Task: estimate the DFT-PBE result for rock-salt ZnO (Fm-3m).
Answer: static dielectric constant 30
As measured, ZnO (P63mc) has a static permittivity of 8.8 (298 K).